| compound | space group | system | theory | remark | result |
|---|---|---|---|---|---|
| fluorite-type PtAl2 | Fm-3m | - | vdW-DF-C09 | - | density of states within about 0.2 eV of the Fermi level 0.396 states/eV per atom; mean Fermi velocity 9.959 10⁵ m/s |
| Zr2VN3 | Amm2 | cell parameters taken from Nb2VN3 | r²SCAN | - | density of states within about 0.2 eV of the Fermi level 0.431 states/eV per atom; Drude plasma energy (mean over directions) 3.377 eV; resistivity times mean free path, ρλ (mean over directions) 16.14 10⁻¹⁶ Ω m² |
| Zn2Si | Fm-3m | - | GGA-PBEsol | - | density of states within about 0.2 eV of the Fermi level 0.220 states/eV per atom; mean Fermi velocity 10.06 10⁵ m/s; shear modulus (Hill average) 24.33 GPa; Young's modulus (Hill average) 66.49 GPa; elastic constant C11 105.7 GPa; elastic constant C12 71.58 GPa |
| ordered K0.5Li0.5AlSi | P4mm | - | GGA-PBEsol | - | density of states within about 0.2 eV of the Fermi level 0.152 states/eV per atom |
| PbNb2GaSb2 | P-4m2 | - | mBEEF | - | density of states within about 0.2 eV of the Fermi level 0.396 states/eV per atom |
| CaPdGe | P63/mmc | - | vdW-DF-cx | - | density of states within about 0.2 eV of the Fermi level 0.531 states/eV per atom |
| HfCuAl | P4/nmm | cell parameters taken from HfCuSn | optPBE-vdW | - | density of states within about 0.2 eV of the Fermi level 0.767 states/eV per atom |
| Ca2Pt3Sb | R-3m | - | HSE | - | density of states within about 0.2 eV of the Fermi level 0.379 states/eV per atom |
| WTlOBr4 | C2/m | ε_biax = +1.6% in the (100) plane, all other strains zero | DFT-LDA | - | density of states within about 0.2 eV of the Fermi level 0.875 states/eV per atom |
| V4Cr | R-3m | 12 GPa | DFT-LDA | - | density of states within about 0.2 eV of the Fermi level 1.313 states/eV per atom |
| YNi2Al | P63/mmc | cell parameters taken from ScNi2Al | GGA-PBEsol | - | density of states within about 0.2 eV of the Fermi level 0.557 states/eV per atom |
| W3V2C5 | P-6m2 | - | HSE | - | density of states within about 0.2 eV of the Fermi level 0.347 states/eV per atom |
| Mg4Pt3AuGa2 | C2 | - | optB86b-vdW | - | density of states within about 0.2 eV of the Fermi level 0.323 states/eV per atom |
| Mn2PdGe | P4/mmm | - | GGA-PBEsol | - | density of states within about 0.2 eV of the Fermi level 0.817 states/eV per atom; mean Fermi velocity 2.358 10⁵ m/s; spin polarisation near the Fermi level -9.24 %; shear modulus (Hill average) 64.61 GPa; Young's modulus (Hill average) 167.9 GPa; elastic constant C11 196.0 GPa |
| BaAg2Sn3 | P6/mmm | - | r²SCAN+D3(BJ)-ATM | doubtful | density of states within about 0.2 eV of the Fermi level 0.397 states/eV per atom |
| Sc2SiTe | R-3m | +2% biaxial strain parallel to (10-10) | GGA-PBEsol | - | density of states within about 0.2 eV of the Fermi level 0.238 states/eV per atom; mean Fermi velocity 5.254 10⁵ m/s; energy relative to the unstrained cell 6.680 meV/atom; mean in-plane stress, positive in tension 2.323 GPa |
| VFeCoGa | F-43m | - | N12 | - | density of states within about 0.2 eV of the Fermi level 0.838 states/eV per atom; mean Fermi velocity 1.398 10⁵ m/s; spin polarisation near the Fermi level 83.15 %; largest spin moment on one atom 0.537 μB |
| Li2CuBi | F-43m | - | GGA-PBEsol | - | density of states within about 0.2 eV of the Fermi level 0.041 states/eV per atom; shear modulus (Hill average) 27.97 GPa; Young's modulus (Hill average) 70.79 GPa; elastic constant C11 66.14 GPa; elastic constant C12 42.39 GPa; elastic constant C44 49.04 GPa |
| Ru5PdSi4 | P4/mmm | - | TM | - | density of states within about 0.2 eV of the Fermi level 0.663 states/eV per atom |
| B2 TiAl | Pm-3m | - | r²SCAN | - | density of states within about 0.2 eV of the Fermi level 0.956 states/eV per atom; mean Fermi velocity 3.148 10⁵ m/s; energy relative to the P4/mmm structure 139.9 meV/atom |
| MnLi5 | Cmmm | cell parameters taken from MnPt5 | HSEsol | - | density of states within about 0.2 eV of the Fermi level 0.372 states/eV per atom; spin polarisation near the Fermi level -9.44 %; largest spin moment on one atom 4.563 μB |
| V2PdN | R-3m | - | TM | - | density of states within about 0.2 eV of the Fermi level 0.830 states/eV per atom; mean Fermi velocity 3.375 10⁵ m/s |
| Hf2PbC MAX phase | - | ε_biax = +1.5% in the (0001) plane, all other strains zero | N12 | - | density of states within about 0.2 eV of the Fermi level 0.376 states/eV per atom; energy relative to the unstrained cell 7.684 meV/atom; mean in-plane stress, positive in tension 4.908 GPa |
| NiBi2 | C2/m | 1.5 GPa | DFT-LDA | - | density of states within about 0.2 eV of the Fermi level 0.459 states/eV per atom |